{"compound": "La2NbO5", "space_group": "I4/m", "system": "(2 1 1) face, O (out of 4 O) termination above 3 O (out of 4 O) and Nb, from the bulk band edges", "method": "DFT-HSE06", "E_vac − E_VBM [eV]": 7.06}
{"compound": "mawsonite (Cu6Fe2SnS8)", "system": "(1 1 1) face, Cu2FeSnS4 termination above Cu4FeS4, from the bulk band edges", "method": "DFT-r2SCAN", "E_vac − E_VBM [eV]": 5.49}
{"compound": "lithium manganese(III,IV) oxide (LiMn2O4)", "space_group": "C2/m", "system": "(1 1 0) face, half a plane of Mn termination above Li, from the bulk band edges", "method": "r²SCAN+U", "E_vac − E_VBM [eV]": 3.90}
{"compound": "indium β-alumina (InAl11O17)", "system": "(0001) face, half a plane of InO termination above Al, from the bulk band edges", "method": "DFT-r2SCAN", "E_vac − E_VBM [eV]": 5.86}
{"compound": "La3BeVS7", "space_group": "P63", "system": "(10-10) face, La termination above S, S and BeS, from the bulk band edges", "method": "DFT-HSE06", "E_vac − E_VBM [eV]": 3.02}
{"compound": "ordered In0.75Al0.25As", "space_group": "P-43m", "system": "(2 1 0) face, half a plane of In termination above As, from the bulk band edges", "method": "DFT-HSE06", "E_vac − E_VBM [eV]": 5.36}
{"compound": "CdIn2GeAs4", "space_group": "I-42m", "system": "(1 0 1) face, half a plane of Cd termination above As, from the bulk band edges", "method": "DFT-HSE06", "E_vac − E_VBM [eV]": 4.98}
{"compound": "Ag3NSeO3", "space_group": "R3c", "system": "(10-11) surface, ending in half a plane of O over O and Ag, from the bulk band edges", "method": "DFT-HSE06", "E_vac − E_VBM [eV]": 6.39}